Computed values

Ge3Si3N8 (C2), neutral vacant Ge site (Vac_{Ge}) (site 2 of 2), supercell of 28 atoms; PBE+D3(BJ); total spin magnetic moment of the cell 4 μB; maximum spin magnetic moment on a single atom 0.466 μB
Zn3MgO4 (Cm), neutral vacant Zn site (Vac_{Zn}) (site 1 of 3), -2.4% biaxial (11-20) strain, 32-atom supercell, elemental reference states; PET-OMat-S (machine-learned potential); ΔEf 5.2 eV
In3GaAs4 (Cm), (010) surface, 4.2 Å film; DFT-PBEsol; CBM depth below vacuum 3.6 eV
MoSSe (P3m1), 2D slab, number of layers: 3; r2SCAN+D3(BJ) (remark: doubtful); IP 4.8 eV
CrMnAs2 (Pmc21); SevenNet-l3i5 (machine-learned potential); Hill-averaged shear modulus GH 53.62 GPa; Young's modulus (Voigt–Reuss–Hill average) 136.1 GPa
SnO (Pmn21), sheet, 2 layers; PBE0@PBE; IP 6.1 eV; vs experimental value: SnO (P4/nmm): ionisation energy 4.65 eV (film, p-type, measured in air, photoelectron spectroscopy in air)
C54 titanium disilicide, Nb substituting for Ti (Nb_{Ti}), x_Nb = 25%; vdW-DF-cx; density of states N(E) averaged over approximately EF ± 0.4 eV 0.290 states/eV per atom
SnSSe (P21/m), neutral antisite S on the Sn sublattice (S_{Sn}), supercell of 24 atoms; PBE+D3(BJ); avg. 1NN radial relaxation around the defect (+ outward, − inward) -0.100 Å; maximum host-atom displacement Δr_max 0.181 Å
AlGa2In3As6 (P3m1), neutral interstitial Ga (Ga_{i}), pure-element reservoirs, 36-atom supercell; MACE-MPA-0 (machine-learned potential); ΔEf 1.9 eV
Ga2In3P5 (Cm); DFT-PBEsol; computed largest gap near EF 0.385 eV; computed electronic gap between occupied and empty levels 0.385 eV
rock-salt strontium oxide, K substituting for Sr (K_{Sr}), on 1 of 16 sublattice sites; DFT-PBEsol; unit-cell edge length a 5.144 Å; mean dopant–neighbour distance over the 6 closest atoms 2.692 Å; lattice volume change on a per-atom basis 0.613 %
cubic BaSnO3 (Pm-3m), neutral Sn vacancy, 40-atom cell; RPBE (remark: doubtful: the moment doesn't fit the electron count, so bands are partly filled on this k-mesh); total spin magnetic moment of the cell 3.333 μB; maximum spin magnetic moment on a single atom 0.297 μB